Computed values

| crystal | symmetry | method | remark | highest phonon wavenumber at q = 0 (without LO–TO splitting) [1/cm] |
|---|---|---|---|---|
| HfCoGe$_{2}$Si$_{2}$ | R3m, rhombohedral | MACE-MPA-0 (machine-learned potential) | without LO-TO splitting | 378 |
| ScTaO$_{4}$ | Pmn2$_{1}$, orthorhombic | PBEsol | without LO-TO splitting | 981 |